Computed values

We ran HSE06@PBE on the (001) surface of InGaAlN3 in P21 (9.8 Å film) and found that its ionization potential (IP) is 6.89 eV.
We ran DFT-LDA on a (0001)-oriented corundum-type indium(III) sulfide surface (d_slab = 6.0 Å) and found that its ionization potential (IP) is 6.17 eV.